Calculations on RbEu2Cl6 (rubidium europium chloride) in P-31m with r²SCAN+rVV10 yield a mean Bader basin volume V_Bader of Rb of 29.1 Å³, a mean Bader basin volume V_Bader of Eu of 18.5 Å³ and a mean Bader basin volume V_Bader of Cl of 37.6 Å³. With r²SCAN, we obtain for intermetallic CoPd2Ag in P4/mmm a mean Bader basin volume V_Bader of Co of 10.7 Å³, a mean Bader basin volume V_Bader of Pd of 16.2 Å³ and a mean Bader basin volume V_Bader of Ag of 15.9 Å³. With r²SCAN+rVV10, we obtain for Y10Os2Br15 (yttrium osmium bromide) in P-1 a mean Bader basin volume V_Bader of Y of 16.2 Å³, a mean Bader basin volume V_Bader of Os of 37.3 Å³ and a mean Bader basin volume V_Bader of Br of 38.1 Å³. With r²SCAN, we obtain for Li2ScTiS4 in P2/m a mean Bader basin volume V_Bader of Li of 3.6 Å³, a mean Bader basin volume V_Bader of Sc of 9.8 Å³, a mean Bader basin volume V_Bader of Ti of 9.8 Å³ and a mean Bader basin volume V_Bader of S of 27.6 Å³. With r²SCAN+rVV10, we obtain for Ag2NpBr6 (silver neptunium bromide) in P-31m a mean Bader basin volume V_Bader of Ag of 19.5 Å³, a mean Bader basin volume V_Bader of Np of 19.4 Å³ and a mean Bader basin volume V_Bader of Br of 34.2 Å³.